Calculated properties

When alpha-cobalt(II) iodide (P-3m1, #164) is calculated with r2SCANh, the theoretical least direct gap is 2.34 eV.
We ran DD-r2SCANH with spin-orbit coupling on iridarsenite (iridium diarsenide) (P2_1/c, #14) (on the r2SCAN structure) and found that its theoretical least direct gap is 1.40 eV.